Calculated properties

We ran OFR2 on WP2 (space group C2/m) and found that its electronic density of states near the Fermi level (within about 0.4 eV) is 0.321 states/eV per atom.
We ran PBEsol on BaCuSi (space group P-6m2) and found that its electronic density of states near the Fermi level (within about 0.4 eV) is 0.750 states/eV per atom.
We ran HSE06 on EuC2 (space group I4/mmm) and found that its electronic density of states near the Fermi level (within about 0.4 eV) is 0.379 states/eV per atom, its spin polarization ratio near the Fermi energy is 82.38 % and its largest atomic spin magnetic moment is 6.676 μB.
We ran HSE06 on a neutral Mg-on-Au antisite defect (MgAu) in CaMg2Au2 (space group P4/mmm) (30-atom supercell) and found that its electronic density of states near the Fermi level (within about 0.4 eV) is 0.400 states/eV per atom.
When a neutral As vacancy in SrRh6GeAs3 (space group P-6m2) (33-atom cell) is calculated with r2SCAN, the electronic density of states near the Fermi level (within about 0.4 eV) is 0.463 states/eV per atom.
We ran SG4 on Au substituting for Zn (site 3 of 5) in Zn15In (space group P-6m2) (1 in 45) and found that its electronic density of states near the Fermi level (within about 0.4 eV) is 0.217 states/eV per atom.
We ran r2SCAN+SOC on Pd3AuBi2Sb6 (space group R-3) and found that its electronic density of states near the Fermi level (within about 0.4 eV) is 0.387 states/eV per atom.
We ran HSE12s on Ti3C2Si MAX phase and found that its electronic density of states near the Fermi level (within about 0.4 eV) is 0.251 states/eV per atom.
When Ti-site W (WTi) (11-fold site) in Ti2Sn (space group P6_3/mmc) (site fraction 1/24) is calculated with PBEsol, the electronic density of states near the Fermi level (within about 0.4 eV) is 0.959 states/eV per atom.
We ran r2SCAN on Al-site Co (Co_Al) (site 2 of 2) in D022 VAl3 (site fraction 1/27) (remark: doubtful: the average over energy may be far from the value at the Fermi level itself, and can even change the other way) and found that its electronic density of states near the Fermi level (within about 0.4 eV) is 0.323 states/eV per atom.
We ran PBEsol on Nb5As4 (space group I4/m) and found that its electronic density of states near the Fermi level (within about 0.4 eV) is 0.417 states/eV per atom.
When a neutral Pd-on-Sn antisite defect (PdSn) (site 2 of 3) in Sr2PdCu3Sn4 (space group P-4m2) (30-atom supercell) is calculated with PBEsol, the electronic density of states near the Fermi level (within about 0.4 eV) is 0.436 states/eV per atom.
When TiTaCo2Al4 (space group P4mm) is calculated with PBEsol, the electronic density of states near the Fermi level (within about 0.4 eV) is 0.700 states/eV per atom.
We ran HSE06 on Co-site Te (TeCo) in delafossite PtCoO2 (site fraction 1/7) (remark: doubtful: the average over energy may be far from the value at the Fermi level itself, and can even change the other way) and found that its electronic density of states near the Fermi level (within about 0.4 eV) is 0.246 states/eV per atom.
We ran r2SCAN+D3(BJ)-ATM+SOC on a neutral missing Se atom (VSe) (site 1 of 3) in ordered PtS0.8Se0.6Te0.6 (space group P1) (30-atom supercell) and found that its electronic density of states near the Fermi level (within about 0.4 eV) is 0.258 states/eV per atom.
We ran r2SCAN on a neutral missing Al atom (VAl) (12-fold site) in CrCoAl5 (space group P4/mmm) (28-atom supercell) and found that its electronic density of states near the Fermi level (within about 0.4 eV) is 0.428 states/eV per atom, its spin polarization ratio near the Fermi energy is 8.23 %, its total magnetic moment per cell is 13.22 μB and its largest atomic spin magnetic moment is 2.883 μB.
We ran r2SCAN on a neutral missing Ge atom (VGe) (next to 1 Ge, 1 Rh and 7 Y) in Y3RhGe3 (space group P-1) (28-atom supercell) and found that its electronic density of states near the Fermi level (within about 0.4 eV) is 0.591 states/eV per atom.
We ran r2SCAN on MnFe5PtNi (space group Amm2) and found that its electronic density of states near the Fermi level (within about 0.4 eV) is 0.604 states/eV per atom, its spin polarization ratio near the Fermi energy is -54.16 % and its largest atomic spin magnetic moment is 3.670 μB.
We ran LDA on NbNiCuAl (space group F-43m) and found that its electronic density of states near the Fermi level (within about 0.4 eV) is 0.586 states/eV per atom.
When Ir2Rh3NiPt (space group P-1) is calculated with HSE06, the electronic density of states near the Fermi level (within about 0.4 eV) is 0.876 states/eV per atom and the enthalpy of mixing ΔH_mix from the C2/m end members Ir2Rh3Pt2 and Ir2Rh3Ni2 is -5.423 meV/atom.
When Rh-site Au (AuRh) in Hf2RhAl3 (space group R-3m) (site fraction 1/4) is calculated with WC, the electronic density of states near the Fermi level (within about 0.4 eV) is 0.748 states/eV per atom.
We ran HSE03 on a neutral Co-on-In antisite in CoNiInSb (space group Pmma) (32-atom cell) and found that its electronic density of states near the Fermi level (within about 0.4 eV) is 0.372 states/eV per atom, its spin polarization ratio near the Fermi energy is -1.94 %, its total magnetic moment per cell is 12.92 μB and its largest atomic spin magnetic moment is 2.109 μB.
We ran PBEsol on Zr-site Sc (ScZr) in CaZrCu2 (space group P4/mmm) (site fraction 1/8) and found that its electronic density of states near the Fermi level (within about 0.4 eV) is 0.777 states/eV per atom.
When AlTe (space group Fm-3m) is calculated with MS2, the electronic density of states near the Fermi level (within about 0.4 eV) is 0.418 states/eV per atom.